First-principles data

formula  symmetry  system  method  result  experiment
Ru3As2  P-3m1  on the lattice of Ru3P2  MS0  electronic density of states near the Fermi level (within about 0.2 eV) 0.470 states/eV per atom  -
ordered Rh3As0.5P1.5  Fmm2  -  GGA-PBEsol  electronic density of states near the Fermi level (within about 0.4 eV) 0.557 states/eV per atom; frequency of the highest optical mode at Γ in the computed cell 417.1 cm⁻¹  -
beta-ZnMoO4  -  uniaxial strain ∥ [001]: +3%  LDA+U  calculated bandgap energy 2.7 eV  unstrained ZnMoO4 (wolframite, P2/c): band gap 3.22 eV
strontium calcium magnesium nitride Sr2CaMg6N6  P-31m  -  GGA-PBEsol  hole effective mass mh* harmonically averaged over directions 0.467 m0; Voigt–Reuss–Hill shear modulus 75.26 GPa; Young's modulus E in the Hill approximation 181.4 GPa; frequency of the highest optical mode at Γ in the computed cell 514.7 cm⁻¹; enthalpy of mixing ΔH_mix from the P-3m1 end members SrMg2N2 and CaMg2N2 7.914 meV per atom; Poisson's ratio from the Hill-averaged bulk and shear moduli 0.205  -